First-principles data

Formula	Case	Functional	Remark	Result
excess oxygen atom in a-Ti₆₀Ni₄₀	in one cell, at the highest saddle of the easiest endless path, with nearby atoms Ti 1.88, Ti 1.94, Ti 1.97, Ni 2.17 Å away, without zero-point energy	PBEsol on rescaled r2SCAN geometries	not checked against measurements; for H in metallic glasses such barriers are mostly above the measured ones; a learned potential made the glass	activation energy Q_p for permeation from gaseous triplet O₂ on a per-atom basis -3.46 eV; E_a,diff 2.27 eV
excess bromine atom in a-Ti₃₇Al₂₇C₃₆	in one cell, at the highest saddle of the easiest endless path, with nearby atoms Al 2.35, Ti 2.44, Al 2.60, Ti 2.64, Al 2.69 Å away, without zero-point energy	PBEsol on rescaled r2SCAN geometries	not checked against measurements; for H in metallic glasses such barriers are mostly above the measured ones; a learned potential made the glass	activation energy for permeation per atom relative to Br₂ gas 3.56 eV
an extra C atom in amorphous Al60Ti40	in one cell, at the highest saddle of the easiest endless path, with nearby atoms Al 1.99, Ti 2.01, Ti 2.02, Al 2.03 Å away, without zero-point energy	PBEsol on rescaled r2SCAN geometries	not checked against measurements; for H in metallic glasses such barriers are mostly above the measured ones; a learned potential made the glass	activation energy of permeation per atom, from diamond 0.90 eV; E_a,diff 1.91 eV
excess hydrogen atom in a-Ta₅₀Si₂₀N₃₀	averaged over structural models, ZPE neglected	RPBE on rescaled r2SCAN geometries	not checked against measurements; for H in metallic glasses such barriers are mostly above the measured ones; a learned potential made the glass	activation energy for permeation per atom relative to H₂ gas 0.99 eV; E_a,diff 1.02 eV